DFT results

Sr3CaZr4O12 (P-42m, #111); HSE06 hybrid DFT (remark: doubtful: the cell and its end members may not have kept one structure); energy of mixing from SrZrO3 and CaZrO3 in the I4/mcm structure 2.812 meV/atom
SrCaZr2O6 (I-42m, #121); r²SCAN0 (remark: doubtful: it includes the strain energy of another functional's geometry); energy of mixing from SrZrO3 and CaZrO3 in the I4/mcm structure -0.201 meV/atom